Computed values

When nitrogen-site chlorine in manganese mononitride in Fm-3m (1 in 16) is calculated with DFT-r2SCAN (remark: not the ground state), the electronic density of states near the Fermi level (within about 0.4 eV) is 0.477 states/eV per atom, the spin polarization around the Fermi energy is 18.00 %, the total magnetic moment per cell is 54.49 μ_B and the largest on-site spin moment is 3.448 μ_B.